DFT results

PBEsol ΔSCF on r2SCAN+rVV10 geometries predicts that a surface Mo atom (bonded to 10 Mo, and to O of the adsorbate; level with the adsorbate-free surface's top heavy atom; one of 3 alike) beside intact adsorbed tBuCOOH on bare Mo(110) (coverage 0.89 per nm²) (remark: its lab check passed, but had no case like this) has a Mo 3d5/2 binding energy (referenced to the Fermi level, calibrated to one measured line) of 227.84 eV and a Mo 3d5/2 BE shift from the substrate signal of -0.05 eV.